Q: What does transition-state theory on optB88-vdW//r²SCAN+rVV10 (no better than guessing on published processes) give for the initial uptake of HfI4 after the inhibitor butanethiol (100 Pa; a layer with a one-molecule gap in each cell wherever it stays) on bare Cu(111) surface relative to amorphous HfO₂ with 6.7 OH nm⁻² (P_prec = 10 Pa) (remark: r2SCAN+rVV10 missed its lab check on sticking probabilities; first steps on ideal surfaces, not a film's selectivity; one patch of a glass that a learned potential made; the limits are for a further step that takes 1 s or no time; this approach missed its lab check on selectivity; uptake on Cu(111) is rough; uptake on HfO2 is rough)?
A: The lower bound on the base-10 logarithm of the uptake rate on Cu(111) relative to HfO₂ at 150 °C is -19.6, the lower bound on the base-10 logarithm of the uptake rate on Cu(111) relative to HfO₂ at 250 °C is -19.1, the log10(uptake rate on Cu(111) / uptake rate on HfO₂) at 150 °C, upper limit is -12.6 and the log10(uptake rate on Cu(111) / uptake rate on HfO₂) at 250 °C, upper limit is -11.3.